formula  theory  result
film of tetragonal PbTiO3 (100) on hexagonal ZnS (10-10)  r2SCAN+rVV10  work of separation per unit area 0.834 J m⁻²; minimum interfacial distance 1.99 Å; interface dipole Δ -1.10 eV
Cr deposited on GaP (110)  r2SCAN meta-GGA  interfacial energy γ 1.10 J m⁻²